formula; space group; system; method; WF [eV]
LaY2Te4 (lanthanum yttrium telluride); Cmcm; (130) surface; r2SCAN+rVV10; 3.17
L10 MnGa; P4/mmm; (201) surface; r²SCAN; 4.33